Calculated properties

[r²SCAN+U] olivine LiMnPO4: shear modulus = 46 GPa, Young's modulus (Y) = 119 GPa